First-principles data

## (111)-oriented Co2Mg3Ru surface (space group No. 227)
DFT-r2SCAN results
surface energy: 1.2 J/m²

## (10-11)-oriented B4ReTa surface (space group No. 187)
DFT-r2SCAN results
surface energy: 3.2 J/m²